Simulation summary

According to r²SCAN, a freestanding (111) thin film (t = 3.11 nm) of nickel disilicide (NiSi₂) (space group #225) (30-atomic-layer slab, both surfaces Si-terminated, unrelaxed spacing of 0.78 Å to the subsurface Ni layer, T = 300 K, transport along [12̄1]) (remark: not checked against measurements) has a ballistic Landauer conductance per width of 18.6 G₀/nm, an area-normalized ballistic conductance of 0.463 ×10¹⁵ S/m², a ballistic conductance per unit area relative to bulk of 0.810 and a conductivity relative to bulk at the same constant relaxation time of 0.686.
According to LAK + Boltzmann transport with a constant relaxation time, AlB2-type titanium diboride (space group #191) (crystal structure from r2SCAN) (remark: the same calculation in r2SCAN missed its lab check on Hall coefficients for a constant mean free path) has an ordinary Hall coefficient for B ∥ a and ωcτ ≪ 1 at 295 K (RH < 0 for electrons) of -28.0 ×10⁻¹⁰ m³/C, a normal Hall coefficient at 295 K in a weak magnetic field parallel to c (negative for n-type conduction) of -18.5 ×10⁻¹⁰ m³/C and a direction-averaged ordinary low-field Hall coefficient RH at 295 K (negative for electrons) of -24.8 ×10⁻¹⁰ m³/C.
At the r²SCAN level, a Zn atom (bonded to 4 O and 1 H; to 4 O without the defect; 2.15 Å from the defect) at an O vacancy holding one H (charge -1; as H on metal; the missing O was bonded to 3 In; nearest metals In at 1.6 Å, In at 1.9 Å, In at 2.1 Å, Zn at 3.0 Å and Zn at 3.3 Å) in InGaZnO₄ in a low-density amorphous state at 4.75 g/cm³ (remark: such values missed their lab check; a learned potential made the glass; it may ionize in a larger cell; metals trap two of the electrons, and in HSE06 such forms are almost never as stable as charge +1) shows a zinc-67 quadrupolar coupling C_Q of -17.7 MHz and a η (EFG) of 0.20.
According to PBE0-D3(BJ)/SMD//B3LYP-D4, the reaction Si(GeH₃)(OH)₂-GeH₃ + HF + CH3COOH (aq, Si-Ge cleavage, SiGe cluster model) (1 M pre-complexed etchant, +3 explicit H2O, associative route) (remark: this method missed its lab check) has a G_rel of the product complex (25 °C, reference: infinitely separated reactants) of -79.5 kJ mol⁻¹.
According to RPBE//rev-vdW-DF2, CH3CC adsorbed on Si-terminated MnP-type RhSi(011) (axes b < a < c) (remark: the same calculation in rev-vdW-DF2 missed its lab check) has a formation energy relative to CH₄(g) and H₂(g) of 4.48 eV.
At the harmonic transition-state theory on optB88-vdW//rev-vdW-DF2 level, the reaction Si(CH3)(OH)* → SiCH3* + OH* on Ru(0001) (remark: the same calculation in rev-vdW-DF2 missed its lab check on barriers) shows a lg(k_fwd/s⁻¹) at 200 °C of 5.5, a lg(k_fwd/s⁻¹) at 300 °C of 6.8, a lg(k_fwd/s⁻¹) at 400 °C of 7.7 and a log10 of the site-normalized backward rate constant in s⁻¹ at unit coverages, 300 °C of 8.1.
At the RPBE//rev-vdW-DF2 level, the surface reaction SiF₃CH₃_ads → CH₃_ads + SiF₃_ads on TaSi₂(101̄2), Si termination shows an Ea from the adsorbed reactant of 2.14 eV and an energy of the activated complex relative to the reactant in the gas phase of 2.22 eV.
According to transition-state theory on rev-vdW-DF2//r2SCAN+rVV10, the etch step (*O)3Si(CH3) + H2O(g) → (*O)2Si(CH3)(OH) + *OH (H2O breaking the Si-O back bond) on amorphous SiO₂ with 4.1 × 10¹⁴ Si-CH₃ groups/cm² (reacting Si initially has nearest neighbors O at 1.61, 1.64 and 1.66 Å and C at 1.84 Å and loses its bond to the one at 1.66 Å, 1.45 nm² cell) (remark: r2SCAN+rVV10 missed its lab check on barriers; may include the release of crowding strain; one patch of a glass that a learned potential made; one site of one small amorphous model) has a log10 of the forward rate per vacant site (s⁻¹) from the gas at a reactant partial pressure of 1 Torr and 25 °C of -15.3, a log10 of the forward rate per vacant site (s⁻¹) from the gas at a reactant partial pressure of 1 Torr and 250 °C of -7.7, a log10 of the forward rate per vacant site (s⁻¹) from the gas at a reactant partial pressure of 1 Torr and 600 °C of -3.5, a common logarithm of the rate coefficient in s⁻¹ for crossing the barrier from the adsorbed state at 25 °C of -11.9, a common logarithm of the rate coefficient in s⁻¹ for crossing the barrier from the adsorbed state at 250 °C of -1.8 and a common logarithm of the rate coefficient in s⁻¹ for crossing the barrier from the adsorbed state at 600 °C of 3.5.
At the PBE0-D3(BJ)/SMD//B3LYP-D4 level, the HF + SiH₃(GeH₃) reaction yielding SiH₂F(GeH₃) + H₂ in water (undissociated solutes at 1 mol L⁻¹ in pure water, no explicit solvent molecules) (remark: checked against only a few measurements; the continuum hydrates HF too weakly) shows a reaction free energy at 25 °C of -72.0 kJ mol⁻¹.
At the optB88-vdW//rev-vdW-DF2 level, atomic Br adsorbed on Si-terminated C54-TiSi2(111) (remark: the same calculation in rev-vdW-DF2 missed its lab check) shows an energy of adsorption (negative = exothermic) of -2.84 eV and a formation energy relative to HBr(g) and H₂(g) of -1.22 eV.
At the rev-vdW-DF2 level, Hf(HI)NI₂* on Hf/N-terminated HfN(100) shows a total net Bader charge summed over the adsorbate atoms of -0.97 e, an adsorption-induced work function shift Δφ for a surface area of 1.03 nm² per adsorbate of 0.70 eV and a top harmonic vibrational frequency of the adsorbed species of 1700 1/cm.
According to B3LYP-D4/C-PCM, the first transition state in the aqueous cleavage of the Ge-O bond of Ge(OH)3-OGe(OH)3 (a cluster model of GeO2) by water (3 further explicit waters, in pure water, associative path; at this point: Ge-O forms) has a Ge–O(leaving group) distance of 1.788 Å, an imaginary-mode frequency νi (magnitude) of 55 1/cm, an incipient Ge–O bond length of 2.339 Å and an angle between the incoming and leaving groups at the reaction center of 83 deg.